Calculations on Pt4BaSi4(100) (I4/m) (slab thickness = 16.9 Å) with r2SCAN (remark: doubtful) yield a density of states within about 0.2 eV of the Fermi level of 0.270 states/eV per atom. Calculations on As substituting for O (site 1 of 3) in NaH3N2C2O3 (P21/m) (1 in 12) with r2SCAN+D4 yield a net spin moment of the cell of 1 μB and a largest spin moment on one atom of 0.238 μB. With PET-MAD-S 1.6 (machine-learned potential), we obtain for Y6AsS5 (C2/m) a bulk modulus of 88 GPa. With r2SCAN, we obtain for In substituting for Zn in La4Ag3Zn (P4/mmm) (1 in 4) a substitution energy of -0.57 eV. Calculations on NaPSe3(010) (C2/m) (slab thickness = 7.7 Å) with HSE06 yield a calculated band gap of 2.07 eV. With PBEsol, we obtain for Cu6Ni2Ru5Co (Amm2) a formation energy of 0.17 eV per atom. With HSE06, we obtain for ThCs2H2S4 (P-1) a calculated smallest direct gap of 3.694 eV. With r2SCAN+rVV10, we obtain for mercury on the aluminum site (Hg_Al) (next to 1 In and 3 Se) in AlGa2InSe4 (P3m1) (1-in-6 replacement) (remark: doubtful) a net spin moment of the cell of 0.125 μB and a largest spin moment on one atom of 0.011 μB. Calculations on the (100) surface of Ge5Si3C2 (Imm2) (7.2 Å film) with LDA yield a density of states within about 0.2 eV of the Fermi level of 0.284 states/eV per atom. With HISS, we obtain for CdTlRbSe2(010) (C2/m) (slab thickness = 4.4 Å) a calculated smallest direct gap of 2.948 eV. With PBEsol, we obtain for a neutral gallium vacancy (V_Ga) (5-fold site) in Ga6NiCa (P4/mmm) (32-atom host supercell) a density of states within about 0.4 eV of the Fermi level of 0.321 states/eV per atom. Calculations on Mn2Hf (P63/mmc) with HSE03 (remark: doubtful) yield a magnetic moment of 0.88 μB per atom.